First-principles data

r²SCAN+U+rVV10 run on Fe2Li2Br7 (#7) finished: computed band gap = 1.09 eV
DFT (r2SCAN) run on Li2O2 (C2/m) finished: energy offset between the first and second valence bands = 0.65 eV